| Compound | Space group | System | Theory | Ionization potential [eV] |
|---|---|---|---|---|
| ordered Rb0.5Na1.5LiSb | R-3m | (0001) face | r2SCAN+rVV10 | 1.8 |
| LaScSe3 | Pnma | (101) face | r2SCAN+rVV10 | 5.2 |
| LiAlGeO4 | Imma | (001) face | r2SCAN | 8.1 |
| LiBiO2 | Ibam | (100) face | r2SCAN+D4 | 5.1 |